With r2SCAN ΔSCF on r2SCAN+rVV10 geometries, we obtain for an F atom (in C4F4; bonded to C; F-C 1.30 Å) of reacted hexafluorobutadiene (split into C4F4 (on Hf and O) and 2 × F (on Hf)) on bare monoclinic HfO2(001) (coverage 0.95 per nm²) (remark: its lab check passed, but had no case like this; the surface is metastable, as it has a lower form; other products may be lower) a F 1s binding energy (referenced to the vacuum level of the adsorbate-free surface, calibrated to one measured line) of 694.01 eV.